First-principles data

| Crystal | Space group | Method | Result |
|---|---|---|---|
| Cu2GaAlTe4 | I-4 | r2SCAN with spin–orbit coupling | valence-band split-off energy 0.52 eV; spin splitting of the valence band 0.00 meV; spin-splitting parameter α of the valence band 0.10 eV Å; spin splitting of the conduction band 2 meV; conduction-band spin-splitting constant α 0.24 eV Å |
| Hf₄ON | P2₁/c, monoclinic | r²SCAN | ρλ product along the least favorable axis 29.6 ×10⁻¹⁶ Ω m² |
| ordered Ag₂In₀.₅Ga₀.₅ | Cmcm, orthorhombic | r²SCAN | magnitude of the Ga quadrupole coupling constant 8.91 MHz; highest Ga NQR frequency 4.56 MHz |
| Sc4PdAgZn2 | R-3m | r²SCAN | N(EF) 0.64 per eV per atom |
| LaMgNi4 | F-43m | r²SCAN | occupation n_5d per La atom 3.1; occupied La 5d band center relative to the Fermi level -2.61 eV; occupation n_4f per La atom 0.3; occupied La 4f band center relative to the Fermi level -1.67 eV; occupation n_3d per Ni atom 8.9; occupied Ni 3d band center relative to the Fermi level -1.66 eV |
| Mn₂HfSe₆ | C2/m, monoclinic | r2SCAN+rVV10 | 46 component of the elastic stiffness tensor in Voigt notation 10.6 GPa |
| Cu(C₂SO₄F₃)₂·4H₂O | P1̄, triclinic | r2SCAN+U+rVV10 | width of the fully spin-polarized energy window below the VBM 0.14 eV; opposite-spin conduction band edge above the CBM 1.86 eV |
| H₂SeO₃ | P2₁2₁2₁, orthorhombic | r2SCAN+rVV10 | average volume per atom 10.9 A^3/atom |
| Zr₂CrAl₃ | P6₃/mmc, hexagonal | r²SCAN | occupation n_4d per Zr atom 3.1; occupied Zr 4d band center relative to the Fermi level -1.82 eV; occupation n_3d per Cr atom 5.0; occupied Cr 3d band center relative to the Fermi level -2.26 eV; occupation n_3p per Al atom 2.4; occupied Al 3p band center relative to the Fermi level -3.28 eV |
| RbCr₃Se₃ | P6₃/m, hexagonal | r²SCAN | energy offset ΔE to the next same-spin valence band 0.03 eV |
| K4As2O5 | Cm | r²SCAN | effective electron mass at 8° to the [101] direction 0.85 m₀; electron m* (∥ b) 3.0 m₀; effective electron mass at 21° to the [101̄] direction 6.0 m₀ |
| NaMnInF6 | P42nm | HSE | computed band gap 4.22 eV |
| Ca₃CoC₄ | C2/m, monoclinic | r²SCAN | elastic shear modulus 35.2 GPa; elastic modulus (E) 90.9 GPa; lateral contraction ratio ν 0.29; D_calc 3.08 g/cm3; bulk modulus (K) 70.6 GPa; universal anisotropy index (5G_V/GR + KV/KR − 6) 2.7 |
| Rb₂Sc(IO₃)₆ | R3̄, rhombohedral | r²SCAN | N(EF) 0.35 per eV per atom |
| C16H11BrI2Te | P-1 | r2SCAN+rVV10 | E_f 0.06 eV/atom |
| Ti2VO5 | C2/c | r2SCAN+U | E_f -3.04 eV/atom |
| Y₃Pt₂Sn₄ | C2/m, monoclinic | r²SCAN | ρλ product along the least favorable axis 44.2 ×10⁻¹⁶ Ω m² |
| Ba₂CuAuSb₂ | P6̄m2, hexagonal | r2SCAN+rVV10 | ratio of absorption cross-section to particle volume for a small sphere suspended in water at wavelengths of 400 to 700 nm 15 μm²/μm³; ratio of absorption cross-section to particle volume for a small sphere suspended in water at wavelengths of 700 to 1350 nm 1.5 μm²/μm³ |
| LaAuAs | P3m1 | r²SCAN | E_f -1.12 eV/atom |
| RbAl(SO₄)₂ | C2/m, monoclinic | r²SCAN | energy above the convex hull 0.0 meV/atom; E_coh 4.81 eV/atom; D_calc 3.07 g/cm3 |
| Tl₂MnBr₄Cl₂ | I4/mmm, tetragonal | r2SCAN+U+rVV10 | energy above the convex hull 84 meV/atom; D_calc 5.72 g/cm3; ΔHf (incl. SOC) -0.896 eV/atom |
| Li₃U₂ZrS₆ | C2/m, monoclinic | r²SCAN | E_f -1.73 eV/atom |
| Dy₂GeBr₂ | P3̄m1, trigonal | r2SCAN+rVV10 | average volume per atom 28.5 A^3/atom |
| YbCrO3 | Pnma | r2SCAN+U shifted to the HSE06 gap | RI (long-wavelength limit) 2.15; ε_inf 4.62; index of refraction at 589 nm 2.23; optical anisotropy Δn in the long-wavelength limit 0.147; birefringence Δn at 589 nm 0.201; V-number 17 |
| Pt₂BiTe | P3̄m1, trigonal | r2SCAN+rVV10 | ε2 at 3 eV excluding the intraband (Drude) term 13; ε2 at 5 eV excluding the intraband (Drude) term 7.7 |
| Ce₂In | P6₃/mmc, hexagonal | r²SCAN | nearest-neighbour Ce–In distance 3.22 Å; dNN(Ce–Ce) 3.38 Å |
| CsNaPH | P3m1 | r2SCAN+rVV10 | E_f -0.45 eV/atom |
| C₃₁H₃₂BrN₃O₃ | P1, triclinic | r2SCAN+rVV10 | average Bader charge of C 0.19 e; average Bader charge of H 0.04 e; average Bader charge of O -1.17 e; average Bader charge of N -1.20 e; average Bader charge of Br -0.11 e |
| BeTe | P3̄m1, trigonal | r2SCAN+rVV10 | in-plane (ab) electron effective mass 0.25 m₀; electron effective mass me* along the c direction 7.7 m₀ |
| Mg₂Rh₂Ga₃ | C2/m, monoclinic | r²SCAN | ε2 at 3 eV excluding the intraband (Drude) term 12; ε2 at 5 eV excluding the intraband (Drude) term 6.7 |
| Ba₂Ca₂Ni₃C₅ | C2/m, monoclinic | r²SCAN | magnitude of the Ca quadrupole coupling constant 3.84 MHz; highest Ca NQR frequency 0.775 MHz |
| Ca₂CoSi₂ | C2/m, monoclinic | r²SCAN | 11 component of the elastic stiffness tensor in Voigt notation 78.4 GPa; 12 component of the elastic stiffness tensor in Voigt notation 42.5 GPa; 13 component of the elastic stiffness tensor in Voigt notation 32.3 GPa; 22 component of the elastic stiffness tensor in Voigt notation 135 GPa; 23 component of the elastic stiffness tensor in Voigt notation 20.5 GPa; 33 component of the elastic stiffness tensor in Voigt notation 143 GPa |